First-principles data

Compound & Symmetry & Case & Method & Lowest thermodynamically stable charge state [e] \\
\hline
Zn2SnO4 & P4122 & Pt on Sn's site & DD-RSH-CAM & 0.00 \\